## beta-silicon nitride (P63/m), Ir in an interstitial position (Ir_i), charge 0, spin 1/2, about C1 symmetry, nucleus: N with 3 Si at 1.75 Å, 2.76 Å from the atom with the most spin
DFT-HSE06 results
spin-up minus spin-down p occupation in the atom's PAW sphere: 0.019 electrons

## monoclinic ZrO2 (P21/c), F on O's site next to Mg on Zr's site, charge 0, spin 1/2, on the O site with 3 Zr at a mean 2.09 Å, about C1 symmetry, nucleus: O with 3 Zr at 2.05 to 2.21 Å, 2.66 Å from the atom with the most spin
DFT-HSE06 results
remark: this charge is never the stable one
spin-up minus spin-down p occupation in the atom's PAW sphere: 0.053 electrons

## 2H-aluminum nitride, Na dopant on an Al site (Na_Al), charge 0, spin 1, about Cs symmetry, nucleus: N with 3 Al at 1.81 to 1.82 Å and 1 Na at 2.15 Å, 3.6 Å from the atom with the most spin
DFT-HSE06 results
spin-up minus spin-down p occupation in the atom's PAW sphere: 0.044 electrons

## cubic Y2O3 (Ia-3), Ge on Y's site next to N on O's site, charge +3, spin 1/2, on the Y site with 6 O at a mean 2.28 Å, about C1 symmetry, nucleus: O with 1 Ge at 1.94 Å and 3 Y at 2.34 to 2.40 Å, 2.87 Å from the atom with the most spin
DFT-HSE06 results
spin-up minus spin-down p occupation in the atom's PAW sphere: 0.016 electrons

## alpha-quartz SiO2 (P3221), B on Si's site next to interstitial Na, charge +1, spin 1/2, about C1 symmetry, nucleus: O with 1 Si at 1.67 Å and 1 Na at 2.26 Å, with the most spin
DFT-HSE06 results
remark: not fully relaxed
spin-up minus spin-down p occupation in the atom's PAW sphere: 0.710 electrons

## zinc-blende boron nitride, Si dopant on a B site complexed with a B vacancy (Si_B–V_B), charge 0, spin 1, about Cs symmetry, nucleus: N with 3 B at 1.52 to 1.53 Å, with the most spin
DFT-HSE06 results
spin-up minus spin-down p occupation in the atom's PAW sphere: 0.484 electrons

## zincite (zinc(II) oxide), Ag dopant on a Zn site complexed with H in an interstitial position (Ag_Zn–H_i), charge +1, spin 1/2, about Cs symmetry, nucleus: O with 4 Zn at 1.96 to 2.04 Å, 3.09 Å from the atom with the most spin
DFT-HSE06 results
remark: sensitive to the k-mesh
spin-up minus spin-down p occupation in the atom's PAW sphere: 0.010 electrons

## ordered Hf0.5Zr0.5O2 (Pc), Al dopant on a Hf site complexed with a N dopant on an O site (Al_Hf–N_O), polar orthorhombic phase, Hf and Zr in alternate (001) planes, charge +3, spin 1/2, on the O site with 2 Hf and 1 Zr at a mean 2.11 Å, about C1 symmetry, nucleus: O with 1 N at 1.34 Å and 2 Zr at 2.22 to 2.32 Å, 1.34 Å from the atom with the most spin
DFT-HSE06 results
spin-up minus spin-down p occupation in the atom's PAW sphere: 0.088 electrons